compound  symmetry  case  method  calculated energy gap [eV]
smithsonite (ZnCO3)  R-3c, rhombohedral  -  HSE06  5.83
Ge2C3  I-4m2  -  HSE06  1.91
AgTe2S  Cm, monoclinic  -  HSE06  0.00
Si4SeS5O2  P1, triclinic  -  DD-r²SCANH  5.03
ordered Cd0.5Hg0.5Se  P4/mmm, tetragonal  -  HSE06  0.00
TaZr4Zn3  P4/mmm  -  HSE06  0.00
Sn2MgO3  Pmm2, orthorhombic  using the MgZn2O3 cell parameters  HSE06  0.00
Lu4NO3  Pm-3m  -  HSE06  0.00
CuCo2Nb3  P-3m1, trigonal  +2% strain applied along the [11-20] axis  LDA  0.00
ordered BeZn2SeTe0.5S1.5  Cm, monoclinic  -  HSE06  2.65
La4AsPBr4  C2/m, monoclinic  -  HSE06+D3(BJ)  0.00
InZn2Sb2  P-3m1, trigonal  -  HSE06  0.00